DFT results

1. monoclinic HfO2(010) film with Mo(110) top and bottom electrodes and 5.6 × 10¹⁴ cm⁻² of extra oxygen, Al on Hf's site (3.3 Å into the monoclinic HfO2(010) from the electrode's outer plane; nearest its centre are Al at 0.0 Å, O at 1.8 Å and O at 1.8 Å) in a stack: PBEsol on r²SCAN geometries (remark: atoms' shifts narrowly missed their lab check; one small model of the interface; atoms move off their sites) initial-state Hf 4f core-level shift (CLS) in binding energy due to the defect for a single atom at 3.6 Å from its centre (2nd highest in value of 3 inequivalent sites there) 0.06 eV, initial-state ΔBE(Hf 4f) due to the defect (single atom, highest ΔBE of 3 site types 3.6 Å from defect center) 0.15 eV, defect-induced initial-state Mo 3d CLS of a single atom at 3.6 Å from the centre of the defect -0.05 eV, defect-induced initial-state O 1s CLS of a single atom at 3.6 Å from the centre of the defect -0.01 eV
2. orthorhombic Hf0.5Zr0.5O2(100) on amorphous SiO2, O vacancy with added H (charge 0; spin moment 1 μB; 0.7 Å into the orthorhombic Hf0.5Zr0.5O2 from the interface; nearest its centre are H at 0.0 Å, Hf at 2.0 Å and Zr at 2.0 Å) in a stack: PBEsol on HSE06 geometries (remark: atoms' shifts narrowly missed their lab check; one small model of the interface; the alloy is an ordered stand-in) defect-induced initial-state Hf 4f CLS of a single atom at 2.0 Å from the centre of the defect 0.24 eV, defect-induced initial-state Zr 3d CLS of a single atom at 2.0 Å from the centre of the defect -0.19 eV, defect-induced initial-state O 1s CLS of a single atom at 2.5 Å from the centre of the defect 0.26 eV, defect-induced initial-state O 1s CLS of a single atom at 2.6 Å from the centre of the defect 0.15 eV, average initial-state O 1s BE shift due to the defect for 2 atoms 2.7 Å from its center 0.15 eV, defect-induced initial-state O 1s CLS of a single atom at 2.8 Å from the centre of the defect 0.23 eV